Task: estimate the SevenNet-l3i5+D3(BJ) (machine-learned potential) result for a neutral As-on-P antisite (next to 4 Al) in Al7GaP4As4 (Pmm2) (32-atom cell, from the pure elements).
Answer: energy of formation 0.29 eV

Task: estimate the MACE-MPA-0 (machine-learned potential) result for a neutral H interstitial in alpha-KHF2 (I4/mcm) (32 atoms per supercell, pure elements as reference).
Answer: energy of formation 1.05 eV

Q: What does PBE+D3(BJ) give for a neutral N vacancy (site 1 of 4) in ordered In0.25Al0.75N (P3m1) (32 atoms per supercell, pure elements as reference) (remark: doubtful: it includes the strain energy of another functional's geometry)?
A: The energy of formation is 5.60 eV.

Q: What does SevenNet-0 (machine-learned potential) give for a neutral C vacancy (next to 3 Hf, 1 Nb and 2 Ta) in Hf2TaNbC4 (P2/m) (32-atom cell, from the pure elements)?
A: The energy of formation is 1.23 eV.

Q: What does GGA-PBEsol give for a neutral Al antisite on the Cu site in CuAl3 (C2/m) (48-atom supercell, Cu-rich conditions) (remark: doubtful)?
A: The energy of formation is 0.28 eV.

Q: What does GGA-PBE give for a neutral interstitial Li atom in InGaAl2P4 (P-42m) (32 atoms per supercell, pure elements as reference)?
A: The energy of formation is 0.45 eV.

Q: What does LDA give for a neutral Ge antisite on the Sn site in ordered Si0.5Ge0.25Sn0.25 (R3m) (52 atoms per supercell, pure elements as reference) (remark: doubtful: it includes the strain energy of another functional's geometry)?
A: The energy of formation is -0.04 eV.

Q: What does GGA-PBE give for a neutral S vacancy in PbTiO2S (P4mm) (30 atoms per supercell, pure elements as reference)?
A: The energy of formation is 2.77 eV.

Task: estimate the PET-MAD-S 1.6 (machine-learned potential) result for a neutral Ca vacancy in CaRuN2 (R3m) (28 atoms per supercell, pure elements as reference).
Answer: energy of formation 2.65 eV

Task: estimate the GGA-PBE result for a neutral Pd antisite on the Co site in L12-ordered CoPd3 (32-atom supercell, Co-rich conditions).
Answer: energy of formation -0.43 eV

Task: estimate the r²SCAN result for a neutral interstitial Li atom in calcite-type GaBO3 (40 atoms per supercell, pure elements as reference) (remark: doubtful: it includes the strain energy of another functional's geometry).
Answer: energy of formation 1.98 eV

Task: estimate the PBE+D3(BJ) result for a neutral W vacancy (site 1 of 4) in ordered WS1.25Se0.75 (Cm) (24 atoms per supercell, pure elements as reference).
Answer: energy of formation 5.51 eV

Task: estimate the SevenNet-l3i5 (machine-learned potential) result for a neutral interstitial O atom in TiBr3 (R-3) (32-atom supercell, Ti-rich conditions) (remark: doubtful: it includes the strain energy of another functional's geometry).
Answer: energy of formation -1.70 eV

Task: estimate the r²SCAN result for a neutral Hf antisite on the Nb site in HfNbCN (R3m) (28 atoms per supercell, pure elements as reference).
Answer: energy of formation -1.30 eV

Task: estimate the SevenNet-0 (machine-learned potential) result for a neutral Si vacancy in GeSiN2O (Cm) (30 atoms per supercell, pure elements as reference).
Answer: energy of formation 12.42 eV

Task: estimate the MACE-MPA-0 (machine-learned potential) result for a neutral P vacancy in LaNi2P2 (I4/mmm) (25-atom cell, from the pure elements).
Answer: energy of formation 2.32 eV